Within DFT (PBEsol), a silicon atom occupying a gallium lattice site (Si$_{Ga}$) (4-fold site) in Ga$_{2}$AlInO$_{6}$ [#8] (1 in 6) is found to have a calculated largest gap near E$_{F}$ of 1.845 eV and a calculated HOMO-LUMO energy gap ΔE$_{HL}$ of 0.000 eV.